Calculated properties

SrPb₅Te₆ (#12) / HSE06 / mean distance d_avg of the 6 nearest atoms from the Pb site 3.269 Å
PbGe₃SSe₃ (#8) / PBEsol / mean distance d_avg of the 6 nearest atoms from the Pb site 2.985 Å